Within r2SCAN-L, a gallium-on-aluminum substitution (Ga_{Al}) (next to 6 Al and 6 Cu) in Al2Cu2Ni (space group #160) (1 out of 14) is found to have a density of electronic states g(E) within roughly 0.4 eV on either side of the Fermi level of 0.490 states/eV per atom.

Within MACE-MPA-0 (machine-learned potential), Ir2Ni12CuAg (space group Cmmm) is found to have a bulk elastic modulus of 206 GPa.

A (010) slab of Ag3Au (space group #12) (film 4.3 angstroms in thickness) was studied in HSE, where its calculated energy gap equals 0.00 eV.

Ru2Co3Ir4 (space group #44) was studied in PET-OMat-S (machine-learned potential), where its ΔEf equals 0.06 eV per atom.

Within r²SCAN, W substituting for Sc (13-fold site) in Sc4HfRu (space group P4/mmm) (1 in 16) is found to have a density of electronic states g(E) within roughly 0.4 eV on either side of the Fermi level of 1.004 states/eV per atom.

Within HSE, Mn substituting for Ta (3-fold site) in Ba5Ta4O15 (space group P-3m1) (1 in 4) (remark: doubtful: the run may have ended in a false, metastable or unconverged electronic or spin state) is found to have a calculated widest band gap in the vicinity of the Fermi level of 2.937 eV and a calculated gap between the highest occupied and lowest unoccupied levels of 0.462 eV. As measured, Ba5Ta4O15 (P-3m1) has an optical gap of 4.06 eV (undoped).

Within GGA-PBEsol, Cu4CoPt2 (space group #12) is found to have a density of electronic states g(E) within roughly 0.4 eV on either side of the Fermi level of 0.623 states/eV per atom, a spin polarisation in the vicinity of the Fermi level of -40.53 % and a highest spin moment of any atom of 1.646 μ_B.

A (100) slab of HgCdS2 (space group #33) (film 3.6 angstroms in thickness) was studied in GGA-PBEsol, where its surface energy equals 0.24 J/m2.

Within HSE, neutral cadmium on the sulfur site (Cd_{S}) in Hg2CdSTe2 (space group #5) (24-atom supercell, elemental reference states) (remark: doubtful: it includes the strain energy of another functional's geometry) is found to have an E_f of 1.61 eV.

Within GGA-PBEsol, ZnMgCd6S8 (space group #6) is found to have a harmonic mean of the directional hole effective masses of 0.345 m₀ and a formation energy referenced to the R3m phases of Cd3ZnS4 and Cd3MgS4 of -0.251 meV/atom.

The (100) surface of PbTi2O5 (space group Pmmn) (7.4 Å film) was studied in HSE12s, where its EA equals 2.25 eV.

O substituting for C in SnSi4C (space group P3m1) (1 in 4) was studied in HSE, where its calculated widest band gap in the vicinity of the Fermi level equals 0.403 eV and its calculated gap between the highest occupied and lowest unoccupied levels equals 0.403 eV.

Within MACE-MPA-0 (machine-learned potential), IrSbTe (space group #29) is found to have a Debye temperature from elastic constants of 304.2 K.

Within DFT-LDA, MoY6O12 (space group #148) is found to have a calculated widest band gap in the vicinity of the Fermi level of 2.491 eV and a calculated gap between the highest occupied and lowest unoccupied levels of 2.491 eV.

Cd substituting for Al (site 1 of 2) in CuAl3 (space group I4/mmm) (1 in 24) was studied in GGA-PBEsol, where its density of electronic states g(E) within roughly 0.4 eV on either side of the Fermi level equals 0.368 states/eV per atom.

Al4YLaCa2Si4 (space group #12) was studied in SevenNet-0 (machine-learned potential), where its cell volume per atom equals 22.1 Å³/atom.

Within DFT-LDA, a (110) slab of MoV (space group #221) (film 12.9 angstroms in thickness) is found to have an electron work function of 4.55 eV.

Within rVV10, Mo3TaSe4Te4 (space group #1) (remark: doubtful: it relaxed to a cell whose proportions differ from the given one's by over 8%) is found to have a density of electronic states g(E) within roughly 0.4 eV on either side of the Fermi level of 0.378 states/eV per atom.

Within PET-OMat-S (machine-learned potential), Gd substituting for Nb in NbO (space group Pm-3m) (1 in 12) is found to have a substitution energy of -0.34 eV.

Within HSE, TiAg2MgS4 (space group #82) is found to have a calculated widest band gap in the vicinity of the Fermi level of 2.433 eV and a calculated gap between the highest occupied and lowest unoccupied levels of 2.433 eV.

AlZn2La3 (space group #123) was studied in GGA-PBEsol, where its lowest zone-center optical phonon frequency (negative if imaginary) equals 66.41 cm^-1.

NaSnF2Cl (space group P21/m) was studied in HISS, where its electron effective mass equals 0.77 m₀.

Within PET-OMAD-S (machine-learned potential), a (10-11) slab of In4CuPt2 (space group #166) (film 11.0 angstroms in thickness) is found to have a surface energy of 0.83 J/m2.

An iridium-on-platinum substitution (Ir_{Pt}) in fluorite-type Sn2Pt (space group #225) (1 out of 8) was studied in DFT-LDA (remark: doubtful), where its density of electronic states g(E) within roughly 0.4 eV on either side of the Fermi level equals 0.337 states/eV per atom.